Calculated properties

crystal  symmetry  system  method  magnetic moment [μB per atom]
Co₆NiPd₂  C2/m  -  r²SCAN  1.4
Fe₆N₂NiPt  Fm-3m  -  SCAN  1.8
CdGe₂Mn₃  P6/mmm  -  HISS  1.9
Ru2Co3  -  (001) film, about 13 Å thick ({110} on the underlying cubic axes)  vdW-DF-C09  0.7